First-principles data

crystal	space group	system	functional	remark	result
1T-hafnium(IV) telluride	P3̄m1	1 GPa	HSE06+D3(BJ)	-	N(E) within ~0.2 eV of EF 0.193 states/eV per atom; average band velocity magnitude at EF 5.011 10⁵ m/s
HgZn3SeTe3	R3m	at 1 GPa	PET-MAD-S 1.6 (machine-learned potential)	without LO-TO splitting	top zone-centre optical mode 217 cm^-1
B4 Mo1 Ta2 Zr1	Pmm2	-	PBEsol	-	volume 11 Å^3/atom
Li1 Sc8 Zn1 Zr2	I4/mmm	-	PBEsol	-	volume 22 Å^3/atom
indium orthoniobate (InNbO₄)	Cmcm	-	r²SCAN	-	elastic-constant Debye temperature TD 362.1 K
Ge1 In3	I4/mmm	-	LDA	doubtful	N(E) within ~0.2 eV of EF 0.434 states/eV per atom
F6 Fe1 Sc1	R3̄	-	PBEsol	doubtful	me* 3.72 m_e
Br1 I3 Sn1	P2₁	4 GPa	PET-OMAD-S+D3(BJ) (machine-learned potential)	without LO-TO splitting	top zone-centre optical mode 266 cm^-1